ordered SnSe$_{0.25}$S$_{1.75}$ (P3m1, trigonal), two-dimensional structure, 1 layer by HSE06@PBE -> calculated minimum direct energy gap 2.153 eV
InSb by r2SCAN (remark: doubtful: so small a gap may close between the k-points) -> calculated E$_{g}$ 0.02 eV [measured: band gap 0.17 eV (zincblende, 300 K)]
CoMnB$_{4}$ (Pmm2, orthorhombic), substitutional ruthenium impurity at the cobalt site (RuCo), 1 in 4 by PBEsol -> density of states N(E) averaged over approximately E$_{F}$ ± 0.4 eV 0.304 states/eV per atom
Zn$_{3}$O$_{2}$S (Imm2, orthorhombic), (100) surface plane, 6.9 Å film by PBE -> surface energy 0.50 J m⁻²
Al$_{2}$Ru$_{3}$Si (P$\bar{3}$m1, trigonal) by PET-OMAD-S (machine-learned potential) -> compression modulus 222 GPa
TiNbO$_{4}$ (I$\bar{4}$m2, tetragonal) by PET-OMat-S (machine-learned potential) -> V/N 12.9 Å3/atom
In3GaO6 (R3) by LAK (remark: doubtful: it includes the strain energy of another functional's geometry) -> heat of formation -2.02 eV per atom
Te-I, substitutional bismuth (BiTe), 1 in 27 by r2SCAN (remark: doubtful: it includes the strain energy of another functional's geometry) -> ΔE$_{sub}$ -0.13 eV
hexagonal WSi$_{2}$ (P6$_{2}$22, hexagonal), (0001) surface plane, 4.4 Å film by RPBE (remark: doubtful: it includes the strain energy of another functional's geometry) -> surface energy 1.90 J m⁻²
2H-InSe (P6$_{3}$/mmc, hexagonal), neutral selenium interstitial (Se$_\text{i}$), under -4.5% of biaxial strain in the (0001) plane, 32-atom cell, In-rich by LDA (remark: doubtful: it includes the strain energy of another functional's geometry) -> ΔE$_{f}$ 1.23 eV
chalcopyrite CdGeP$_{2}$, (110) surface plane, 4.0 Å film by HSE06@PBE -> calculated minimum direct energy gap 1.936 eV [measured: bulk CdGeP2 (I-42d): band gap 1.8 eV (0 K)]
PtGe$_{4}$ (P4/nbm, tetragonal), (101) surface plane, 5.7 Å film by PBE -> density of states N(E) averaged over approximately E$_{F}$ ± 0.2 eV 0.390 states/eV per atom
Al$_{2}$YSc$_{3}$N$_{6}$ (Cm, monoclinic), substitutional carbon impurity at the nitrogen site (CN) (site 6 of 6), 16.7% C by r2SCAN -> total spin magnetic moment of the cell 1 Bohr magnetons, largest single-site spin moment (m$_{max}$) 0.338 Bohr magnetons
PtTiSe$_{4}$ (P$\bar{3}$m1, trigonal), neutral selenium-site vacancy (VSe) (next to 3 Pt), 24-atom cell by rev-vdW-DF2 -> density of states N(E) averaged over approximately E$_{F}$ ± 0.4 eV 0.397 states/eV per atom
SnGe4STe4 (Cm), (010) surface, 4.2 Å film by PBE -> calculated minimum direct energy gap 0.964 eV
In4N3Sb (Pmm2) by PBE -> calculated E$_{g}$ 0.00 eV
WGeSi, thin (001)-oriented layer, about 12 Å thick ({101} on the underlying tetragonal axes), with Pd for the outermost Ge by LDA -> calculated E$_{g}$ 0.00 eV
chalcopyrite GaCuSe$_{2}$ (I$\bar{4}$2d, tetragonal), (110) surface plane, 4.0 Å film by PBEsol -> electron affinity χ 3.73 eV [measured: GaCuSe2 (I-42d): electron affinity 4 eV]
AgYMg (P$\bar{6}$2m, hexagonal), (10$\bar{1}$0) surface plane, 6.5 Å film by r2SCAN -> surface energy 1.21 J m⁻²
Ga5N2As3 (C2) by PBEsol -> heat of formation -0.28 eV per atom
BN (Fmm2, orthorhombic), two-dimensional structure, 3 layers by rev-vdW-DF2 -> ionization potential 5.88 eV
Cu2Al3 (R-3m), (10-11) surface, 4.9 Å film by PBE -> average nearest-neighbor distance ⟨d$_{NN}$⟩ 2.475 Å, separation of the film's two opposite outermost atomic planes 4.054 Å, minimum atomic pair distance r$_{min}$ 2.465 Å
FePt, thin (110)-oriented layer, about 8 Å thick, with Ru for the outermost Fe by PBEsol -> density of states N(E) averaged over approximately E$_{F}$ ± 0.2 eV 1.473 states/eV per atom, spin polarization near the Fermi level 16.10 %, largest single-site spin moment (m$_{max}$) 2.747 Bohr magnetons
SnSiO4 (Cmmm), Bi substituting for Sn, under +1% of biaxial strain in the (001) plane ({001} on the underlying tetragonal axes), 1 in 4 by PBEsol (remark: doubtful) -> total spin magnetic moment of the cell 0.251 Bohr magnetons, largest single-site spin moment (m$_{max}$) 0.056 Bohr magnetons